Sm3NiGaS7 (P63) by r²SCAN shifted to the HSE06 gap → refractive index at long wavelengths 2.49, electronic permittivity 6.21, refractive index at 589 nm 2.62, birefringence at long wavelengths 0.035, birefringence at 589 nm 0.061, Abbe number 14
Ca2Al2Hf2O9 (Pbcn) by r²SCAN shifted to the HSE06 gap → refractive index at long wavelengths 1.82, electronic permittivity 3.31, refractive index at 589 nm 1.84, birefringence at long wavelengths 0.039, birefringence at 589 nm 0.041, Abbe number 53
alpha-BeH2 (Ibam) by r²SCAN shifted to the HSE06 gap → refractive index at long wavelengths 1.73, electronic permittivity 2.98, refractive index at 589 nm 1.76, birefringence at long wavelengths 0.022, birefringence at 589 nm 0.024, Abbe number 39; vs expt.: BeH2 (phase not stated): refractive index = 1.648 (at 589 nm)
Ba2AmSnO6 (Fm-3m) by r²SCAN shifted to the HSE06 gap → refractive index at long wavelengths 2.12, electronic permittivity 4.47, refractive index at 589 nm 2.27, onset of direct absorption at 1 per μm 2.71 eV, calculated onset above band gap 0.32 eV, onset of direct absorption at 10 per μm 2.73 eV
AgCuFeF6 (C2/c) by r²SCAN+U shifted to the HSE06 gap → refractive index at long wavelengths 1.62, electronic permittivity 2.63, refractive index at 589 nm 1.67, birefringence at long wavelengths 0.095, birefringence at 589 nm 0.133, Abbe number 13
NaAgCaBr4 (Imma) by r²SCAN+rVV10 shifted to the HSE06 gap → refractive index at long wavelengths 1.79, electronic permittivity 3.20, refractive index at 589 nm 1.83, birefringence at long wavelengths 0.023, birefringence at 589 nm 0.024, Abbe number 30
AgBi3O6 (P2/m) by r²SCAN shifted to the HSE06 gap → refractive index at long wavelengths 2.64, electronic permittivity 6.97, refractive index at 589 nm 2.62, birefringence at long wavelengths 0.331, birefringence at 589 nm 0.660, onset of direct absorption at 1 per μm 1.66 eV
Cs2ZrGe2O7 (C2/c) by r²SCAN shifted to the HSE06 gap → refractive index at long wavelengths 1.80, electronic permittivity 3.22, refractive index at 589 nm 1.82, birefringence at long wavelengths 0.063, birefringence at 589 nm 0.068, Abbe number 47